First-principles data

Within PBEsol on HSE06 geometries, substitutional Ag on the Ti site (Ag_Ti) in rutile TiO2 (charge -2, spin 1/2, about C2h symmetry, nucleus: Ti with 6 O at 1.81 to 2.03 Å, 2.95 Å from the atom with the most spin, mean of 2 alike) (remark: hardly checked against measurements for such a metal) is found to have an isotropic ⁴⁷Ti hyperfine coupling a of 0.77 MHz and an axial ⁴⁷Ti hyperfine coupling b (A∥ = a + 2b) of 0.09 MHz.